crystal & symmetry & functional & phonon-limited electron MFP at 300 K [nm] & phonon-limited electrical resistivity at 300 K [μΩ-cm] \\
\hline
Co2Ir & Cm & phonons alone in PBEsol, with the spins held in order, at 300 K & 3.2 & 25.33 \\